First-principles data

Formula, Space group, System, Functional, Remark, Result
SrCd2As2, "P-3m1, no. 164", -, LAK, doubtful: it includes the strain energy of another functional's geometry, enthalpy of formation -0.72 eV per atom
AuCuO, "Cmme, no. 67", -, PET-OMat-S (machine-learned potential), -, volume 15.5 Å^3/atom
anhydrite (calcium sulfate), -, under uniaxial strain of +0.8% in the [100] direction, mBJ, -, effective mass of electrons 2.67 m₀
LiNbS3, R3c, -3% biaxial strain in the (0001) plane, GGA-PBE, -, calculated energy gap 0.75 eV